{"formula": "Pd2Si", "sg": "Fm-3m", "xc": "DFT-HSE06", "theoretical band gap [eV]": 0.00, "measured": "Pd2Si (P-62m): band gap = 0 eV (a metal, no gap)"}